Calculated properties

Crystal	Symmetry	Case	Theory	Result
PbCdSe2	P4/mmm	on the lattice of PbHgSe2	TASK	near-Fermi-level density of states (DOS, window half-width ≈ 0.2 eV) 0.312 states/eV per atom
CoCu2In3	#164	-	PBEsol+SOC	near-Fermi-level density of states (DOS, window half-width ≈ 0.2 eV) 0.371 states/eV per atom
AuGa2Pd	#123	-	mBEEF	near-Fermi-level density of states (DOS, window half-width ≈ 0.2 eV) 0.255 states/eV per atom
HfN	P63/mmc	-0.75% uniaxial strain along [0001]	GGA-PBEsol	near-Fermi-level density of states (DOS, window half-width ≈ 0.2 eV) 0.249 states/eV per atom; strain energy 1.167 meV/atom; uniaxial stress (tension positive) -4.108 GPa